Compound & Space group & System & Theory & Refractive index at 157 nm, if that lies below the direct gap & Birefringence at 157 nm, if that lies below the direct gap \\
\hline
NaLiBe2F6 & C2/c & gap: G0W0, wavelength: 157, thickness: 500 & r²SCAN with independent particles and G0W0's gap, at 157 nm & 1.35 & 0.003 \\